First-principles data

MgSc3Pd2 [P4/mmm] was studied in PBEsol, where its C33 equals 84.04 GPa, its C44 equals 45.21 GPa, its ν (Hill average) equals 0.298, its longitudinal sound speed in the polycrystalline material equals 4.900 km s⁻¹, its shear sound speed (polycrystalline) equals 2.630 km s⁻¹ and its elastic Debye temperature θD equals 327.8 K.
Sc2InN [P63/mmc] was studied in PBEsol, where its C33 equals 216.0 GPa, its C44 equals 65.12 GPa, its ν (Hill average) equals 0.222, its longitudinal sound speed in the polycrystalline material equals 6.186 km s⁻¹, its shear sound speed (polycrystalline) equals 3.699 km s⁻¹ and its elastic Debye temperature θD equals 476.5 K.
Within r²SCAN, Pb3SSe2 [P-3m1] is found to have a C33 of 78.70 GPa, a C44 of 45.31 GPa, a ν (Hill average) of 0.263, a longitudinal sound speed in the polycrystalline material of 3.454 km s⁻¹, a shear sound speed (polycrystalline) of 1.960 km s⁻¹ and an elastic Debye temperature θD of 212.4 K.
Ni5Sn [R32] was studied in PBEsol, where its C33 equals 339.7 GPa, its C44 equals 57.73 GPa, its ν (Hill average) equals 0.343, its longitudinal sound speed in the polycrystalline material equals 5.526 km s⁻¹, its shear sound speed (polycrystalline) equals 2.700 km s⁻¹ and its elastic Debye temperature θD equals 397.1 K.
3R-copper(I) gallium oxide was studied in PBEsol, where its C33 equals 497.3 GPa, its C44 equals 30.35 GPa, its ν (Hill average) equals 0.335, its longitudinal sound speed in the polycrystalline material equals 6.302 km s⁻¹, its shear sound speed (polycrystalline) equals 3.139 km s⁻¹ and its elastic Debye temperature θD equals 472.3 K.
Within PBEsol, CdGaBiTe [R3m] is found to have a C33 of 78.69 GPa, a C44 of 15.57 GPa, a ν (Hill average) of 0.311, a longitudinal sound speed in the polycrystalline material of 3.143 km s⁻¹, a shear sound speed (polycrystalline) of 1.645 km s⁻¹ and an elastic Debye temperature θD of 170.9 K.
RbCsPb2As2 [C2/m] was studied in LDA, where its C33 equals 41.35 GPa, its C44 equals 20.21 GPa, its ν (Hill average) equals 0.275, its longitudinal sound speed in the polycrystalline material equals 2.808 km s⁻¹, its shear sound speed (polycrystalline) equals 1.565 km s⁻¹ and its elastic Debye temperature θD equals 161.0 K.
Within rVV10, Zr3Se4Te2 [P-3m1] is found to have a C33 of 42.40 GPa, a C44 of 11.34 GPa and a ν (Hill average) of 0.247.